## Cs12BiSb3 in Pm-3m
PET-OMAD-S+D3(BJ) (machine-learned potential) results
ω_max(Γ) of the simulation cell: 82.40 cm-1

## molybdenum selenide (MoSe₂), atomically thin sheet
SCAN results
E_vac − E_CBM: 4.02 eV

## monoclinic aluminum selenide (Al₂Se₃) in Cc
r2SCAN meta-GGA results
separation of the closest pair of atoms: 2.312 Å

## wurtzite AlAs in P6₃mc
DFT-LDA results
unit-cell edge length a: 3.982 Å
unit-cell edge length c: 6.548 Å

## hexagonal molybdenum ruthenium nitride (MoRuN₂) in P6₃/mmc
PET-OMAD-S (machine-learned potential) results
remark: without LO-TO splitting
highest optical phonon frequency at Γ: 585 cm-1

## In2GaAlAs4 in R3m, neutral In vacancy (site 2 of 2), 32-atom cell, from the pure elements
MS2 results
remark: doubtful: it includes the strain energy of another functional's geometry
energy of formation: 3.16 eV

## Zr2Au in I4/mmm
r²SCAN+rVV10 results
remark: doubtful
near-Fermi-level density of states (DOS, window half-width ≈ 0.2 eV): 0.440 states/eV per atom

## rhombohedral platinum telluride (PtTe) in R3̄m
DFT (PBE) results
remark: doubtful: it includes the strain energy of another functional's geometry
enthalpy of formation: -0.23 eV per atom

## monoclinic Cd₅MgS₃Te₃ in Pm, neutral S vacancy (V_S) (next to 2 Cd and 2 Mg), 24-atom host supercell, chemical potentials taken from the elemental phases
MACE-MPA-0 (machine-learned potential) results
energy of formation: 3.06 eV

## monoclinic indium gallium arsenide (InGa₂As₃) in Pm, neutral As antisite on the Ga site (As_Ga) (site 1 of 4), 24-atom host supercell, chemical potentials taken from the elemental phases
SevenNet-0 (machine-learned potential) results
energy of formation: 1.24 eV

## orthorhombic zirconium tin sulfide (ZrSnS₄) in Imma, Se-on-S substitution (Se_S) (next to 1 Sn and 2 Zr), 1 of 16 replaced
DFT-LDA results
unit-cell edge length a: 7.200 Å
b-axis lattice constant: 7.137 Å
unit-cell edge length c: 10.43 Å
doped-site bond distance d_avg, averaged over the 3 nearest neighbours: 2.699 Å
volume change per atom: 0.564 %

## rock-salt NaBr(001) slab in Fm3̄m, film thickness 15.1 Å
r2SCAN meta-GGA results
ionization potential: 6.73 eV

## orthorhombic cesium iodide (CsI₃) in Pnma, (010) surface plane, film thickness 17.0 Å
PET-OMAD-S (machine-learned potential) results
surface energy per unit area: 0.05 J m-2

## tetragonal W-Mo-Cu-Al compound WMoCuAl₅ in P4/mmm, Nb-on-W substitution (Nb_W), 1 of 4 replaced
DFT (PBE) results
unit-cell edge length a: 3.777 Å
unit-cell edge length c: 8.336 Å
doped-site bond distance d_avg, averaged over the 12 nearest neighbours: 2.736 Å
volume change per atom: 0.774 %

## InAlPSb in R3m, (11-20) surface, 4.3 Å film
revPBE results
E_vac − E_CBM: 3.59 eV

## tetragonal ordered Mg₂Sn₀.₅Si₀.₅ in P4/mmm
MACE-MPA-0 (machine-learned potential) results
volume per atom: 23.7 Å3/atom

## monoclinic ordered In₀.₂Ga₀.₄Al₀.₄As(010) slab in Cm, film thickness 6.2 Å
DFT-LDA results
E_vac − E_CBM: 4.92 eV

## WMoS4 in P-3m1, neutral S vacancy (site 3 of 4), 48-atom cell
PBE+D3(BJ) results
average displacement of first-nearest-neighbor atoms away from the defect site: -0.030 Å
maximum host-atom displacement Δr_max: 0.041 Å

## B2 AuMg in Pm-3m, neutral Mg-on-Au antisite, 32-atom cell
DFT (PBEsol) results
near-Fermi-level density of states (DOS, window half-width ≈ 0.4 eV): 0.287 states/eV per atom

## monoclinic ordered Sn₀.₄Ge₀.₆ in Cm
DFT-LDA results
near-Fermi-level density of states (DOS, window half-width ≈ 0.4 eV): 0.069 states/eV per atom

## Sc2Te3 in R-3m, sheet, 3 layers
DFT (PBE) results
ionization potential: 5.15 eV

## InGaAlP3 in P3m1
r2SCAN meta-GGA results
electron effective mass: 0.14 m0

## Co2GeSi in P21, (001) surface, 8.9 Å film
DFT (PBEsol) results
vacuum work function: 4.63 eV

## cubic sodium platinum hydride (Na₂PtH₆) in Fm3̄m, (110) surface plane, film thickness 10.2 Å
r2SCAN meta-GGA results
ionization potential: 6.51 eV

## antifluorite Li2Se in Fm-3m, (111) surface, 3.4 Å film
PBE+D3 results
E_vac − E_CBM: 1.56 eV

## trigonal In₃NPAs in P3m1, neutral P antisite on the N site (P_N), 24-atom host supercell, chemical potentials taken from the elemental phases
r2SCAN meta-GGA results
energy of formation: -1.55 eV

## tetragonal CuLaOSe in P4/nmm, Sr-on-La substitution (Sr_La), x_Sr = 12.5%
r2SCAN meta-GGA results
unit-cell edge length a: 4.062 Å
unit-cell edge length c: 8.907 Å
doped-site bond distance d_avg, averaged over the 4 nearest neighbours: 2.483 Å
volume change per atom: 1.414 %

## gallium antimonide (GaSb), (110) surface plane, film thickness 11.0 Å
HSE06 hybrid DFT results
ionization potential: 4.89 eV
experiment: ionisation energy 4.76 eV (single crystal, (110) face, photoelectric threshold)

## orthorhombic hafnium zirconium tin oxide (Hf₂ZrSnO₈) in Pmmm, Nb-on-Hf substitution (Nb_Hf) (site 1 of 2), 1 of 4 replaced
r2SCAN meta-GGA results
calculated largest energy gap near the Fermi level: 2.595 eV
calculated HOMO-LUMO gap: 0.000 eV

## cristobalite-type BPO4 in I-4, Sn substituting for P, 1 in 5
SCAN results
net spin magnetic moment per cell: 1 μ_B
largest on-site spin moment: 0.150 μ_B

## defect chalcopyrite Al₂CdS₄ in I4̄
DFT (PBEsol) results
static relative permittivity: 8.2

## orthorhombic PbSiGe₂(100) slab in Pmn2₁, film thickness 8.4 Å
DFT (PBE) results
ionization potential: 4.61 eV